First-principles data

triclinic Cs$_{2}$BaCd$_{2}$Te$_{4}$ in P$\bar{1}$, no. 2, Se-on-Te substitution ($\mathrm{Se_{Te}}$) (3-fold site), 1 in 12 by DFT (r2SCAN) => substitution energy -0.2 eV
BaAl2O4 in P6322, Zr substituting for Al, 1 in 12 by DFT (r2SCAN) (remark: doubtful: two programs disagree under PBEsol) => substitution energy 1.8 eV
K2Mg3SiP4 in C2, Ag substituting for Mg (site 1 of 3), 1 in 9 by DFT-PBEsol => substitution energy 1.9 eV
HfSe3 in P21/m, Lu substituting for Hf, 1 in 8 by r2SCAN+D3(BJ)+SOC (remark: doubtful: it includes the strain energy of another functional's geometry) => substitution energy 0.0 eV
Pt3AuSb8 in R-3, Si substituting for Sb (next to 1 Au, 2 Pt and 1 Sb), 1 in 16 by DFT (r2SCAN) => substitution energy 0.3 eV
orthorhombic Sr$_{2}$Rh$_{4}$Sn$_{3}$Sb in C222, no. 21, Ga-on-Sn substitution ($\mathrm{Ga_{Sn}}$) (5-fold site), 1 in 9 by DFT (r2SCAN) => substitution energy 0.0 eV
tetragonal Ba$_{3}$SiO$_{5}$ in I4/mcm, no. 140, Sr-on-Ba substitution ($\mathrm{Sr_{Ba}}$) (8-fold site), 1 in 12 by MACE-MPA-0 (machine-learned potential) => substitution energy -0.2 eV
orthorhombic Ga$_{6}$AlSb$_{7}$ in Imm2, no. 44, In-on-Ga substitution ($\mathrm{In_{Ga}}$) (site 2 of 3), 1 in 12 by TM (remark: doubtful: it includes the strain energy of another functional's geometry) => substitution energy 0.2 eV
monoclinic Co$_{5}$Al$_{6}$ in C2/m, no. 12, Fe-on-Co substitution ($\mathrm{Fe_{Co}}$) (14-fold site), 1 in 15 by SevenNet-0 (machine-learned potential) => substitution energy 0.3 eV
In3Al2P3Sb2 in Cm, Si substituting for P (site 3 of 3), 1 in 9 by PET-OMAD-S+D3(BJ) (machine-learned potential) => substitution energy 1.5 eV
hexagonal Ni$_{5}$Ge$_{3}$ in P6$_{3}$/mcm, no. 193, Sb-on-Ge substitution ($\mathrm{Sb_{Ge}}$), 1 in 12 by PET-MAD-S 1.6 (machine-learned potential) => substitution energy 1.0 eV
rhombohedral Y$_{2}$Ga$_{2}$Se in R$\bar{3}$m, no. 166, Te-on-Se substitution ($\mathrm{Te_{Se}}$), 1 in 7 by r2SCAN+SOC (remark: doubtful: it includes the strain energy of another functional's geometry) => substitution energy 1.0 eV
tetragonal Cs$_{2}$TaSBr$_{5}$ in I4mm, no. 107, Cl-on-Br substitution ($\mathrm{Cl_{Br}}$) (site 2 of 2), 1 in 20 by hybrid DFT (HSE06) (remark: doubtful: it includes the strain energy of another functional's geometry) => substitution energy -0.4 eV
D024 TiPt$_{3}$, Li-on-Pt substitution ($\mathrm{Li_{Pt}}$) (site 2 of 2), 1 in 24 by DFT-PBEsol => substitution energy 0.3 eV
rhombohedral La$_{6}$Al$_{7}$ in R$\bar{3}$m, no. 166, Y-on-La substitution ($\mathrm{Y_{La}}$) (16-fold site), 1 in 12 by DFT-PBEsol => substitution energy 0.1 eV
MnCoPdNi in P42/mmc, Al substituting for Co, 1 in 8 by SevenNet-0 (machine-learned potential) => substitution energy -1.7 eV
Mn2CoAl in F-43m, Re substituting for Co, 1 in 8 by MACE-MPA-0 (machine-learned potential) => substitution energy 0.8 eV
monoclinic InNbO$_{4}$ in C2/m, no. 12, Pb-on-In substitution ($\mathrm{Pb_{In}}$), 1 in 6 by hybrid DFT (HSE06) (remark: doubtful: it includes the strain energy of another functional's geometry) => substitution energy 3.0 eV
monoclinic CaNi$_{4}$Ga$_{8}$ in C2/m, no. 12, Zn-on-Ni substitution ($\mathrm{Zn_{Ni}}$), 1 in 8 by DFT-PBEsol => substitution energy 1.0 eV
In3Ga3Al2As8 in Cm, Be substituting for Al (site 1 of 2), 1 in 6 by DFT-PBEsol => substitution energy 1.1 eV
BaSc2ZrO6 in Pmn21, La substituting for Ba, 1 in 4 by hybrid DFT (HSE06) => substitution energy 0.4 eV
orthorhombic BeSiN$_{2}$, Pd-on-Be substitution ($\mathrm{Pd_{Be}}$), 1 in 8 by MACE-MPA-0 (machine-learned potential) => substitution energy 6.1 eV
hexagonal La$_{2}$O$_{3}$ in P$\bar{3}$m1, no. 164, S-on-O substitution ($\mathrm{S_{O}}$) (6-fold site), 1 in 18 by hybrid DFT (HSE06) (remark: doubtful) => substitution energy 1.7 eV
monoclinic CsRb$_{3}$Zn$_{2}$Sn$_{2}$ in Pm, no. 6, Li-on-Zn substitution ($\mathrm{Li_{Zn}}$), 1 in 8 by r2SCAN+D3(BJ)-ATM (remark: doubtful: it includes the strain energy of another functional's geometry) => substitution energy 0.2 eV